Calculated properties

an unsupported 5-cation-layer HfO2 (101) slab cleaved from the tetragonal P42/nmc phase ((a, b, c) = (3.6, 3.6, 5.2) Å for indexing, 2:1 F-for-O exchange on both faces, 4 O replaced per face per 45 Å² cell) was studied in r2SCAN+rVV10 (remark: not checked against measurements; it may have no barrier to the lower form; only metastable), where its avg. bond length of surface O (CN = 3) equals 2.08 Å and its average Bader charge of 3-fold coordinated surface O equals -1.30 e.